Simulation summary

| crystal | symmetry | system | theory | result |
|---|---|---|---|---|
| marcasite-type RuP2 (010) surface | - | top layer P, then Ru | DFT-r2SCAN | outer atoms move out from slab middle (P) 0.02 Å |
| Y2OS2 (100) surface | P2_1/c | top layer S, then Y | DFT-r2SCAN | outer atoms move out from slab middle (S) -0.07 Å |
| Sr2Ni(SeO3)3 (010) surface | P-1 | top layer O, then SrSe | r2SCAN+U | outer atoms move out from slab middle (O) -0.10 Å |
| Ta2CN (110) surface | P4/mmm | top layer Ta2CN, then Ta2CN | DFT-r2SCAN | outer atoms move out from slab middle (Ta) -0.14 Å; outer atoms move out from slab middle (C) 0.20 Å; outer atoms move out from slab middle (N) 0.09 Å |
| Mg2Rh3Te (0001) surface | P-3m1 | top layer a half-occupied layer of Te, then Rh | DFT-r2SCAN | outer atoms move out from slab middle (Te) -0.07 Å |
| ordered Mg0.5Hg0.5Se (11-20) surface | P3m1 | top layer MgHgSe2, then MgHgSe2 | r2SCAN+rVV10 | outer atoms move out from slab middle (Mg) -0.57 Å; outer atoms move out from slab middle (Hg) -0.40 Å |
| rocksalt AgCl (311) surface | - | top layer a half-occupied layer of Cl, then Ag | DFT-r2SCAN | outer atoms move out from slab middle (Cl) -0.11 Å |
| SrNb8O14 (100) surface | Pbam | top layer 3 O (out of 4 O), then O (out of 4 O), 4 Nb, SrO6, 4 Nb, 4 O and 4 O | DFT-r2SCAN | outer atoms move out from slab middle (O) -0.17 Å |